{"formula": "cubic BaSrTiSnO6", "sg": "F-43m, #216", "case": "under biaxial strain of -1.5% in the (001) plane", "xc": "rigid-ion Morse (force field)", "E_strained − E_unstrained [meV atom⁻¹]": 5.048, "half-trace of the in-plane stress tensor (compression negative) [GPa]": -4.250}
{"formula": "trigonal MgCd3Zn2S6", "sg": "P3m1, #156", "xc": "PBE+D3(BJ)", "harmonic average of the effective mass of holes over crystal directions [m_0]": 0.504}